Simulation summary

compound, case, functional, remark, result
hydrolytic Ge–O scission in aqueous acid (H3O⁺) of the Ge(OH)3-OSiH3 cluster representing the oxide of SiGe, "2 further explicit waters, etchant at 1 mol/L, associative path", r2SCAN-D4/SMD//B3LYP-D4, "this method missed its lab check; probably too high, as the hydronium must stay beside the bond", "Gibbs energy barrier at 25 °C (largest rise from the reactants or any minimum reached first) 50.3 kJ/mol; log10 of the Eyring rate per bond in s⁻¹ (25 °C, 1 mol/L of etchant) 4.0"
cleavage of the Si–N bond of the silicon nitride cluster model Si(NHSiH3)2(NH2)-NH2 by H3PO4 in aqueous solution, "3 further explicit waters, etchant at 1 mol/L, associative path", ωB97M-V/C-PCM//B3LYP-D4, this method missed its lab check, "Gibbs energy of the first intermediate relative to the separated reactants (adduct, 25 °C) -31.8 kJ/mol; Gibbs energy of the second transition state relative to the separated reactants (2 H transfers, 25 °C) -18.8 kJ/mol; Gibbs energy of the second intermediate relative to the separated reactants (adduct, 25 °C) -36.5 kJ/mol; Gibbs energy of the third transition state relative to the separated reactants (Si-N breaks, 25 °C) -28.5 kJ/mol"